1. B3-type AlN with cation-site occupancies of 16.7% Be and 16.7% Si, fully relaxed, single Al32Be8Si8N48 SQS: LDA (remark: not checked against measurements) energy referenced to the wurtzite polymorph 8.3 meV per formula unit
2. amorphous gallium-zinc oxide (1:2 Ga:Zn), O atom (bonded to 1 Ga and 3 Zn; 3.35 Å from the defect) at interstitial H (charge -1; as a hydroxyl; nearest metals Zn at 2.3 Å, Zn at 2.4 Å, Zn at 2.6 Å, Zn at 2.7 Å and Ga at 3.0 Å): LAK on r2SCAN geometries (remark: such values missed their lab check; a learned potential made the glass; metals trap two of the electrons, and in HSE06 such forms are almost never as stable as charge +1; includes a lasting rearrangement of the glass; the sign means little, as η is near 1) ¹⁷O C_Q 2.84 MHz
3. monoclinic HfO2(-111) chlorinated to 2.3 terminal and 6.9 bridging Cl per nm², surface Hf atom (bonded to 4 O and 3 Cl, and to O of the adsorbate; 1.9 Å below the adsorbate-free surface's top heavy atom) beside intact adsorbed MeOH, at a coverage of 0.76/nm²: PBEsol ΔSCF on r2SCAN+rVV10 geometries (remark: its lab check passed, but had no case like this; its calibration, in a metal, may not carry over; less sure for a transition metal in a compound) binding energy Eb of the hafnium 4f7/2 level with respect to the vacuum level of the surface without adsorbates (calibrated to one measured line) 22.97 eV
4. Ru(0001), with a quarter layer of O in hcp hollows (2×2), band of the antisymmetric Ru-C stretch of CH bonded to two C and Ru (mixed with the skeletal bend at CH bonded to two C and Ru; 2 modes per cell) at the reacting site after the step RuCp2 → Ru(C5H5)* + C5H5*, 1.0 nm² supercell: rev-vdW-DF2 (remark: not checked against measurements; another conformer than in r2SCAN+rVV10; the product may have lower forms) infrared band strength per cell for out-of-plane polarisation 0.6 km/mol
5. non-crystalline In–Ga–Zn oxide with [In]:[Ga]:[Zn] = 5:1:6, O vacancy holding one H (charge 0; as H on metal; the missing O was bonded to 2 In and 2 Zn; nearest metals In at 1.7 Å, In at 2.1 Å, Zn at 2.5 Å, Zn at 2.7 Å and Zn at 2.9 Å): r²SCAN (remark: not checked against measurements; a learned potential made the glass; it may ionize in a larger cell; this form is never the stable one in HSE06) standard deviation of the full EPR spectrum due to In, Ga and H hyperfine splittings 444.2 mT, standard deviation σ of the entire In, Ga and H hyperfine pattern in ESR after removing the nucleus with the largest contribution 41.1 mT, unpaired-spin participation ratio relative to the cell size (about 160 atoms) 0.043
6. low-cristobalite SiO2(101) (single-silanol coverage: 4.9 nm⁻²), band of the Si-O stretch of OH bonded to Hf and Si (one mode per cell) at the reacting site before the step O-HfBr3* + H2S → O-HfBr2(SH)* + HBr (earlier: HfBr4 binds at O-H and loses Br as HBr), 1.6 nm² supercell: rev-vdW-DF2 ⟨d⟩ of the stretching bonds 1.689 Å
7. reaction Rh(acac)(CO)2* + O* → Rh(CO)2* + CH3C(O)2CHC(CH3)O* on Rh(100), acac: acetylacetonate: RPBE//rev-vdW-DF2 (remark: this method puts whole depositions too far uphill) ΔEr (each adsorbed species calculated separately) 0.50 eV
8. non-crystalline In–Ga–Zn oxide with [In]:[Ga]:[Zn] = 2:1:3, O atom (bonded to 2 In and 2 Zn at 1.88 to 2.16 Å), melt-quench model no. 6, without defects: r2SCAN with semicore states (remark: such values missed their lab check; a learned potential made the glass) ¹⁷O C_Q 0.81 MHz
9. bilayer of PtSSe (Se-Pt-S from the bottom) on PtSSe (S-Pt-Se from the bottom) sliding from AbC AcB to AbC BaC stacking, sites labeled bottom to top, uppercase for anions and lowercase for cations: optB86b-vdW (remark: not checked against measurements; sensitive to the choice of valence shells) interlayer binding energy per unit area 22.97 meV/Å², interlayer slip barrier 24.51 meV per unit cell, E_barrier/A for interlayer sliding 2.154 meV/Å², maximum interlayer shear stress 526 MPa
10. adsorbate-free Al (111) facet, C atom (in C5O5W; bonded to O and W; one of 5 alike) of the adsorbed product of the step W(CO)6 → W(CO)5* + CO*, at a coverage of 0.91/nm²: r2SCAN ΔSCF on r2SCAN+rVV10 geometries (remark: its lab check passed, but had no case like this; the product may have lower forms) binding energy of the C 1s photoemission line (zero at the Fermi level, calibrated using one measured line) 286.24 eV
11. hexagonal lanthanum oxide, nitrogen-hydrogen pair (N_O–H_i), charge +1, spin 1/2, on the O site with 6 La at a mean 2.73 Å, about C1 symmetry, nucleus: La with 6 O at 2.27 to 2.69 Å, 1 H at 2.52 Å and 1 N at 2.92 Å, 2.92 Å from the atom with the most spin: PBEsol on HSE06 geometries (remark: this charge is never the stable one; another electronic state than HSE06's) Voronoi spin population of the atom -0.001 electrons
12. SiHMe3 adsorbed on fluorinated wurtzite ZnO(10-10), with 11.9 F per nm², non-dissociative adsorption, θ = 0.75 nm⁻²: r2SCAN+rVV10 (remark: not checked against measurements; the surface is metastable, as it has a lower form) adsorbate binding energy Eb (more negative = stronger binding) -0.72 eV
13. AlH2(N,N′-dimethylacetamidinato) adsorbate on Al/Sc-terminated Al3Sc(111), Me-amd: N,N'-dimethylacetamidinate: rev-vdW-DF2 (remark: this method missed its lab check on binding energies; some starts fell apart, so it may be short-lived) ΔG_ads (harmonic approximation, 200 °C, 10 Pa) 0.12 eV
14. the reaction SiH3CH3* → SiH2CH3* + H* on Ni-terminated δ-Ni2Si(100) (axes b < a < c) precovered with 7.6 CH3 per nm², 1.05 nm² cell: harmonic transition-state theory on RPBE//rev-vdW-DF2 (remark: the surface itself rearranges; the layer rearranges into a higher form than its reference, and a lower one may exist; the search may have missed a lower arrangement of the layer; getting through the layer probably has a higher barrier) common logarithm of the rate constant of the back reaction in s⁻¹ per site, at 300 °C and unit coverages 9.1
15. excess sulfur atom in a-Ti35Si22N43, averaged over structural models, ZPE neglected: RPBE on rescaled r2SCAN geometries (remark: not checked against measurements; a site's energy may be too low, if the glass itself settled; a most stable site has a host atom moved to another place, and a lower one may have been missed; the glass itself settled at a site, which makes this unsure; a learned potential made the glass) ΔE_sol per atom from triplet S2(g) at the lowest-energy site -1.70 eV
16. bare Cu(111), Br atom (bonded to 3 Cu of the surface; one of 2 alike) of reacted GaBr3 (split into BrGa (on Cu) and 2 × Br (on Cu)), coverage 1.14 per nm²: RPBE ΔSCF on r2SCAN+rVV10 geometries (remark: not checked against measurements; other products may be lower) Br 3d5/2 binding energy shift relative to Br bonded to Ga in gas-phase GaBr3 (work function of the adsorbate-free surface added) -2.88 eV
17. H2 adsorbed on Al-terminated γ-TiAl(110) precovered with 4.4 N(CH3)2 per nm², 1.37 nm² surface supercell: rev-vdW-DF2 (remark: this method missed its lab check on clean surfaces) adsorption energy ΔE_ads (exothermic negative) -0.07 eV, E_ads − E_ads(clean surface), positive if weaker -0.03 eV
18. Ge4 S3 Se1 (space group P-1, #2), bromine substitutional on selenium, atomically ordered alloy: r2SCAN+rVV10 net atomic charge of Br from Bader analysis, defect charge state +1 -0.50 e, net atomic charge of Br from Bader analysis, defect charge state 0 -0.52 e
19. SiH2I2(ads) → SiHI2(ads) + H(ads) on Si-terminated tetragonal MoSi2(112), N(CH3)2-precovered at 4.0 nm⁻², 1.24 nm² surface supercell: rev-vdW-DF2 dTS(Si-H), breaking bond 1.64 Å, magnitude of the imaginary frequency at the transition state in the rigid-slab approximation 4 cm⁻¹, net Bader charge of the adsorbate at the transition state -0.47 e, zero-point energy correction to the forward activation energy -0.07 eV
20. Al3 In1 P4 (space group P-43m, #215), nickel substitutional on indium, atomically ordered alloy: r2SCAN with HSE06 band edges (remark: this method missed its lab check on levels) ZPL of the conduction-band-to-defect transition (initial charge state 0) 1.39 eV, Franck-Condon shift dFC for capture of an electron by a center of charge 0 0.21 eV, mean phonon energy ħω for electron capture at q = 0 39 meV, lower bound on the Huang–Rhys factor S for electron capture in charge state 0 5.6, classical ΔEb for nonradiative electron capture at charge 0 1.62 eV, emission linewidth at 300 K for electron capture by the 0 charge state 0.27 eV
21. amorphous indium-zinc oxide (2:1 In:Zn), O atom (bonded to 3 In and 1 Zn at 2.09 to 2.33 Å), melt-quench model no. 8, without defects: LAK on r2SCAN geometries (remark: such values missed their lab check; a learned potential made the glass) ¹⁷O C_Q -2.86 MHz
22. c-silicon, carbon-fluorine pair (C_Si–F_i), total magnetization (μB): 0 for q = +1, 1 for q = 0: HSE06 (remark: one charge is never the lowest (negative U); such values missed their lab check) relaxation energy in charge state +1, from the equilibrium geometry of charge state 0 0.21 eV, Huang–Rhys factor S for relaxation in charge state +1 from the geometry of charge state 0 6.4, 1D effective phonon energy ħΩ, charge +1, +1/0 CCD 33 meV, 1D effective phonon energy ħΩ, charge 0, +1/0 CCD 22 meV, emission FWHM at 0 K for hole capture in charge state 0 0.21 eV
23. SiH3Cl* → SiH2Cl* + H* on Cl-precovered, Si-terminated NiSi2(111) (9.5 Cl/nm²), 1.15 nm² surface supercell: optB88-vdW//rev-vdW-DF2 (remark: the same calculation in rev-vdW-DF2 missed its lab check on clean surfaces' barriers; the surface itself rearranges; the layer rearranges into a higher form than its reference, and a lower one may exist; it binds differently on the clean surface) ΔETS relative to the clean surface (gas-phase reference for both) 1.35 eV
24. zinc-blende gallium arsenide (space group F-43m, #216), gallium-vacancy pair (Ga_As–Vac_As), charge 0, spin 1/2, about C1 symmetry, nucleus: Ga with 1 Ga at 2.41 Å and 3 As at 2.45 to 2.50 Å, 2.41 Å from the atom with the most spin: r2SCAN on HSE06 geometries (remark: rough, as it's sensitive to the k-mesh; the isotropic part lacks core polarization; in a test radical the isotropic part was over 25% off the all-electron value) A_iso(⁶⁹Ga) 52.8 MHz, axial hyperfine coupling constant b of ⁶⁹Ga (with A∥ = a + 2b) 5.33 MHz
25. ligand substitution [Pt(C2H7NO)(H2O)2]²⁺ + C2H7NO ⇄ [Pt(C2H7NO)2]²⁺ + 2 H2O in aqueous medium, ligand, in any protonation state: ethanolamine: ωB97M-V/SMD//B3LYP-D4 with no outer waters (remark: this method missed its lab check; the method's mean absolute error on like measurements is 9.3 log units) log K for binding at 25 °C 16.9, standard reaction Gibbs energy at 25 °C -96.2 kJ/mol
26. a free-standing (001) film of 6 cation layers cut from polar orthorhombic (Pca21) Hf0.5Zr0.5O2, polar axis c, Hf and Zr in alternate planes, 1×2 cell, with 2 × (OH⁻ added on the positive face and H⁺ added on the negative face), doped with 2 Dy for Hf and 1 O vacancy per 53 Å² cell, dopants in the outermost cation layer at the polarization's positive face: LDA on r2SCAN+rVV10 geometries (remark: not checked against measurements; includes a lasting rearrangement of the host) Dy incorporation energy per Dy (bixbyite Dy2O3 in, monoclinic HfO2 out) -0.288 eV per Dy
27. non-crystalline In–Ga–Zn oxide with [In]:[Ga]:[Zn] = 4:1:1, 11 O atoms (those within 4 Å of the defect) at an O vacancy (charge 0; the missing O was bonded to 3 In and 2 Zn; nearest metals In at 1.5 Å, In at 2.3 Å, In at 2.4 Å, Zn at 2.4 Å and Zn at 2.5 Å): r²SCAN (remark: not checked against measurements; a learned potential made the glass) initial-state contribution to the mean oxygen 1s binding-energy shift from the same atoms in the absence of the defect 0.14 eV
28. TiC (titanium carbide) (space group Fm-3m, #225), iodine trapped by the carbon vacancy, 6 Ti and 12 C around the iodine atom: r²SCAN ħω_min of the three I normal modes (frozen host) 30 meV, second-lowest of the three local vibrational mode energies of I (host atoms fixed) 30 meV, vibrational quantum hν of I in a rigid host (stiffest of three modes) 30 meV
29. gas-phase dissociative electron attachment e⁻ + Co(CO)(NO)(py) → Co(CO)(py) + NO⁻, py: pyridine: ωB97M-V//ωB97X-D3(BJ) (remark: not checked against measurements; spin-contaminated) 0 K thermochemical threshold energy 1.48 eV
30. aqueous conversion of [Ag(C2H8N2)(OH)] (distorted T-shaped, singlet, ligand bound by 2 amine N) to [Ag(C2H8N2)(OH)] (linear, singlet, ligand bound by 1 amine N), ligand, in any protonation state: ethylenediamine: PBE0-D3(BJ)/SMD//B3LYP-D4 with no outer waters (remark: not checked against measurements) change in standard Gibbs free energy at 25 °C -5.8 kJ/mol
31. Pca2₁ ZrO2 with 6.25% Y on cation sites and 3.12% Cl on anion sites, zero stress, single Zr30Y2O62Cl2 SQS, single domain, axis 1 ∥ long axis, axis 3 ∥ P (fluorite reference): HSE06 (remark: not checked against measurements) elastic stiffness C11 314 GPa, elastic stiffness C22 359 GPa, elastic stiffness C33 352 GPa, elastic stiffness C23 112 GPa, elastic stiffness C13 82 GPa, elastic stiffness C12 117 GPa
32. a free-standing (111) film of 6 cation layers cut from polar orthorhombic (Pca21) ZrO2, polar axis c, with 1 × (OH⁻ added on the positive face and H⁺ added on the negative face) per 46 Å² cell: one-shot HSE06 on r2SCAN+rVV10 orbitals and geometries (remark: not checked against measurements) γ_surf (mean of both faces, relative to the crystal and free H2O at 0 K) 0.92 J/m2, E_form from bulk monoclinic P21/c and free molecular H2O at 0 K 280.3 meV per cation, parent-crystal ΔE vs. bulk monoclinic (P21/c) 62.4 meV per cation, reaction energy ΔE per +/− charge pair deposited on the surfaces of the adsorbate-free slab, with H2O as reactant (negative if downhill) -2.027 eV